amorphous HfO$_2$ with 6.7×10¹⁴ OH/cm², reaction HfCl4 → HfCl3* + Cl* at a full inhibitor layer of 1-hexyne (bound by BuCCH + OH* → C6H9* + H2O; 5.0 per nm²), less one molecule per cell,, 1.19 nm² cell | r2SCAN+rVV10 (remark: one patch of a glass that a learned potential made) | Bader charge of the reacting O atom at the transition state: -1.33 e | Bader charge of the reacting Cl atom at the transition state: -0.73 e
methylated amorphous SiO2 (a model of SiOCH), with 2.8 Si-CH3 and 1.4 OH per nm², reaction Ru(tmm)(CO)3 → Ru(tmm)(CO)2* + CO (Ru(tmm)(CO)3 = tricarbonyl(trimethylenemethane)ruthenium) at a full inhibitor layer of (3-aminopropyl)triethoxysilane (bound by APTES + H* → SiC7H18NO2* + C2H6O; 0.7 per nm²), 1.45 nm² cell | r2SCAN+rVV10 (remark: one patch of a glass that a learned potential made; the slab may have a lower form) | Bader charge of the reacting O atom at the transition state: -1.67 e | Bader charge of the reacting Ru atom at the transition state: 0.85 e | Bader charge of the reacting C atom at the transition state: 1.17 e
hydroxylated rutile SnO$_2$(110) with terminal and bridging OH at 4.7 and 4.7 per nm² respectively, reaction Mo(CO)6 → Mo(CO)5* + CO, 1.29 nm² cell | r2SCAN+rVV10 (remark: sensitive to the slab's thickness) | Bader charge of the reacting O atom at the transition state: -1.26 e | Bader charge of the reacting Mo atom at the transition state: 1.47 e | Bader charge of the reacting C atom at the transition state: 1.11 e